A surface Ta atom (bonded to 10 Ta, and to 2 C and W of the adsorbate; level with the adsorbate-free surface's top heavy atom) beside reacted W(CO)6 (split into C5O5W (on Ta) and CO (on Ta)) on uncovered (110) face of tantalum (adsorbed at a surface density of 0.81 × 10¹⁴ per cm²) was studied in r2SCAN on r2SCAN+rVV10 geometries (remark: other products may be lower), where its Ta Bader charge (ground state) equals 0.70 e and its Ta Bader charge (core-hole state, incl. hole charge) equals -0.07 e.
Within r²SCAN, an extra Ta atom in hydrogenated amorphous silicon nitride (SiN:H) with 20% H (charge 0, mean over cells) (remark: the glass is a bond-switching model; the guest binds to a flaw of the glass in some cells) is found to have an atoms-in-molecules charge of Ta in the pre-migration state of 2.09 e, a total magnetic moment in the initial state of migration of 1 μB, a distance from Ta to its nearest atom at the start of migration of 1.80 Å and a strain energy of the glass in the initial state of migration of 9.43 eV.
Within r2SCAN on r2SCAN+rVV10 geometries, a surface Ta atom (bonded to 5 O, and to O of the adsorbate; 3.7 Å below the adsorbate-free surface's top heavy atom) beside intact adsorbed acetic acid on amorphous Ta2O5 bearing 4.7 OH groups per square nanometer (adsorbed at a surface density of 0.79 × 10¹⁴ per cm²) (remark: one small patch, and a learned potential made the glass; the surface is metastable, as it has a lower form; at best metastable, as a reacted form is lower) is found to have a Ta Bader charge (ground state) of 2.94 e and a Ta Bader charge (core-hole state, incl. hole charge) of 2.83 e.
Within r²SCAN, F on S's site next to Ta on Mo's site in 2H-MoS2 (space group P63/mmc) (2H polytype, at the measured lattice, charge 0, atom: Ta with 1 F at 2.19 Å and 5 S at 2.41 to 2.43 Å, part of the defect) is found to have a net Bader charge on Ta in the ground state of 1.82 e.